Simulation summary

Q: What does PET-MAD-S 1.6 (machine-learned potential) give for Hf4ZrN5 (I4/mmm, tetragonal) ((001) plane strained biaxially by -1%)?
A: The energy relative to the unstrained cell is 4.290 meV/atom and the mean in-plane stress, positive in tension is -6.010 GPa.

Task: estimate the DFT (PBE) result for HgCd2Zn2S5 (R3m) (+2% biaxial strain in the (0001) plane).
Answer: hole mass (harmonic mean over directions) 0.287 m_e, energy relative to the unstrained cell 5.230 meV/atom and mean in-plane stress, positive in tension 1.888 GPa